DFT results

| formula | space group | system | functional | remark | result | lab value |
|---|---|---|---|---|---|---|
| B2NP | P-4m2 | at 4 GPa | PET-OMAD-S (machine-learned potential) | - | mean κ_lat (T = 300 K) 105.7 W/m-K; κph(300 K) perpendicular to the c axis 108.1 W/m-K; c-axis component of the lattice thermal conductivity tensor at 300 K 100.8 W/m-K; Tr(κL)/3 at 300 K with zero isotopic mass variance 112.8 W/m-K | - |
| MgHg4SeTe4 | Imm2 | - | DFT (PBEsol) | doubtful: two programs disagree under PBEsol | mean κ_lat (T = 300 K) 0.626 W/m-K; Tr(κL)/3 at 300 K with zero isotopic mass variance 0.629 W/m-K | - |
| AlGaN2 | P-4m2 | 3 + 3 superlattice | PET-OMat-S (machine-learned potential) | - | mean κ_lat (T = 300 K) 89.16 W/m-K; κph(300 K) perpendicular to the c axis 106.7 W/m-K; c-axis component of the lattice thermal conductivity tensor at 300 K 54.14 W/m-K; Tr(κL)/3 at 300 K with zero isotopic mass variance 96.76 W/m-K | - |
| GeSi7 | R3 | - | PET-OMat-S (machine-learned potential) | metallic, and in good metals electrons carry most of the heat; the lattice part leaves out scattering by electrons, so may be too high | mean κ_lat (T = 300 K) 15.50 W/m-K; κph(300 K) perpendicular to the c axis 14.96 W/m-K; c-axis component of the lattice thermal conductivity tensor at 300 K 16.59 W/m-K; Tr(κL)/3 at 300 K with zero isotopic mass variance 16.19 W/m-K | - |
| CsLiCdS2 | I-4m2 | - | DFT (r2SCAN) | - | mean κ_lat (T = 300 K) 1.468 W/m-K; κph(300 K) perpendicular to the c axis 1.753 W/m-K; c-axis component of the lattice thermal conductivity tensor at 300 K 0.898 W/m-K; Tr(κL)/3 at 300 K with zero isotopic mass variance 1.479 W/m-K | - |
| AlBN2 | P-4m2 | -1% biaxial strain in the (001) plane | PET-OMAD-S (machine-learned potential) | - | mean κ_lat (T = 300 K) 127.3 W/m-K; κph(300 K) perpendicular to the c axis 148.6 W/m-K; c-axis component of the lattice thermal conductivity tensor at 300 K 84.71 W/m-K; Tr(κL)/3 at 300 K with zero isotopic mass variance 130.6 W/m-K | - |
| Zn2SSe | P3m1 | +1% biaxial strain in the (0001) plane | PET-OMAD-S (machine-learned potential) | - | mean κ_lat (T = 300 K) 15.59 W/m-K; κph(300 K) perpendicular to the c axis 16.59 W/m-K; c-axis component of the lattice thermal conductivity tensor at 300 K 13.59 W/m-K; Tr(κL)/3 at 300 K with zero isotopic mass variance 16.32 W/m-K | - |
| rock-salt MgS | Fm-3m | - | DFT (r2SCAN) | - | mean κ_lat (T = 300 K) 17.64 W/m-K; Tr(κL)/3 at 300 K with zero isotopic mass variance 18.65 W/m-K | - |
| ZnLu2O4 | Fd-3m | - | DFT (PBEsol) | doubtful | mean κ_lat (T = 300 K) 8.285 W/m-K; Tr(κL)/3 at 300 K with zero isotopic mass variance 8.312 W/m-K | - |
| Ga4InAl2N7 | R3m | - | DFT (PBEsol) | doubtful | mean κ_lat (T = 300 K) 7.036 W/m-K; κph(300 K) perpendicular to the c axis 7.190 W/m-K; Tr(κL)/3 at 300 K with zero isotopic mass variance 7.055 W/m-K | - |
| ZrSnS4 | P3m1 | 1 + 1 superlattice | PET-OMat-S+D3(BJ) (machine-learned potential) | - | mean κ_lat (T = 300 K) 8.974 W/m-K; κph(300 K) perpendicular to the c axis 12.70 W/m-K; c-axis component of the lattice thermal conductivity tensor at 300 K 1.530 W/m-K; Tr(κL)/3 at 300 K with zero isotopic mass variance 9.173 W/m-K | - |
| Be3ZnSe4 | P-43m | at 12 GPa | PET-OMAD-S (machine-learned potential) | - | mean κ_lat (T = 300 K) 32.91 W/m-K; Tr(κL)/3 at 300 K with zero isotopic mass variance 37.25 W/m-K | - |
| half-Heusler NaMgP | F-43m | - | DFT (r2SCAN) | - | mean κ_lat (T = 300 K) 7.546 W/m-K; Tr(κL)/3 at 300 K with zero isotopic mass variance 7.685 W/m-K | - |
| Mg5ZnO6 | P-3m1 | +0.75% biaxial strain in the (0001) plane | PET-OMat-S (machine-learned potential) | - | mean κ_lat (T = 300 K) 10.07 W/m-K; κph(300 K) perpendicular to the c axis 11.76 W/m-K; c-axis component of the lattice thermal conductivity tensor at 300 K 6.687 W/m-K; Tr(κL)/3 at 300 K with zero isotopic mass variance 10.43 W/m-K | - |
| c-BN | - | - | DFT (PBEsol) | - | mean κ_lat (T = 300 K) 893.4 W/m-K; Tr(κL)/3 at 300 K with zero isotopic mass variance 1891 W/m-K | thermal conductivity = 6 W/(cm K) (cubic, polycrystal) |
| TiGeO4 | P21/c | - | PET-OMAD-S (machine-learned potential) | - | mean κ_lat (T = 300 K) 7.440 W/m-K; Tr(κL)/3 at 300 K with zero isotopic mass variance 7.496 W/m-K | - |